Computed values

W₂MoTe₂SSe₃, atomically thin sheet, isotropic in-plane strain of -0.75%
functional: Stillinger-Weber (force field)
strain energy Es: 1.480 meV atom⁻¹
average in-plane stress σ2D (+ tensile, − compressive): -0.996 N/m